DFT results

## α-cristobalite SiO2(101) with 4.9 single silanols per nm², loss peak (mostly the O-H stretch of weakly hydrogen-bonded OH bonded to Si) in the infrared difference spectrum (after less before, reacting groups only, field normal to the surface, 20 cm-1 line width) of the step O-HfBr3* + H2S → O-HfBr2(SH)* + HBr (earlier: HfBr4 binds at O-H and loses Br as HBr), 1.6 nm² cell
r2SCAN+rVV10 results
remark: not checked against measurements; the product may have lower forms
per-cell reduction in infrared intensity IIR, from peak height as a single-line equivalent: 120 km/mol

## β-Si3N4(0001) with 6.0 NH2 and 6.0 NH per nm², loss peak (mostly the N-H stretch of hydrogen-bonded NH2 bonded to Hf and Si) in the infrared difference spectrum (after less before, reacting groups only, field normal to the surface, 20 cm-1 line width) of the step N-HfCl3* + N2H4 → N-HfCl2(NHNH2)* + HCl (earlier: HfCl4 binds at N-H and loses Cl as HCl), 1.5 nm² cell
r2SCAN+rVV10 results
remark: not checked against measurements; the product may have lower forms
per-cell reduction in infrared intensity IIR, from peak height as a single-line equivalent: 30 km/mol